Calculations on a (0 1 0)-oriented orthorhombic BaTiO3 surface (space group C2221) (top layer 2 O, then Ba2Ti2O2, from the bulk band edges) with HSE06 yield an ionization potential of 5.66 eV.
With r²SCAN, we obtain for a (0 1 -1)-oriented triclinic ordered Hf0.25Ti0.75O2 surface (space group P-1) (top layer TiO, then a half-occupied layer of O and 2 O, from the bulk band edges) an ionization potential of 7.71 eV.